Calculated properties

At the HSE06+D3(BJ) level, merenskyite (PdTe₂) shows a density of states within about 0.2 eV of the Fermi level of 0.406 states/eV per atom and a mean Fermi velocity of 7.538 10⁵ m/s.

At the LDA level, Na2Cu2SnTe4 (C2/m) (remark: doubtful: it includes the strain energy of another functional's geometry) shows a formation energy of -0.37 eV/atom.

At the MACE-MPA-0+D3(BJ) (machine-learned potential) level, AlGa₃InAs₂Sb₃ (Cm, #8) shows a volume of 27.2 Å³/atom.

At the r2SCAN level, rock salt GaN (-1% uniaxial strain along [001]) shows an energy relative to the unstrained cell of 0.819 meV/atom and a uniaxial stress, positive in tension of -2.693 GPa.

At the PBEsol level, SnBaLi₂O₄ (I4̄2m, #121) shows a volume of 13.8 Å³/atom.

At the r2SCAN level, AgRu₄Nb₃ (I4/mmm, #139) (remark: doubtful) shows a resistivity from phonons at 300 K (in the basal plane) of 35.93 μΩ cm, a resistivity from phonons at 300 K (along c) of 38.20 μΩ cm, an electron-phonon coupling constant λ of 0.573 and an electrons' mean free path at 300 K of 26.13 nm.

At the PET-MAD-S 1.6 (machine-learned potential) level, Rb2LiAlF6 (P-3m1) (-1% biaxial strain in the (11-20) plane) shows a lowest optical phonon at the zone centre (negative if imaginary) of 57.02 cm⁻¹.

At the PET-MAD-S 1.6 (machine-learned potential) level, Rb₂I₂BrCl₃ (R3m, #160) shows a shear modulus (Hill average) of 3.59 GPa, a Young's modulus (Hill average) of 9.77 GPa, a highest zone-centre vibration of the computed cell of 256.8 cm⁻¹, an energy of mixing from RbIBr2 and RbICl2 in the R-3m structure of 3.215 meV/atom, a Poisson's ratio (Hill average) of 0.360 and a longitudinal speed of sound in a polycrystal of 2.126 km/s.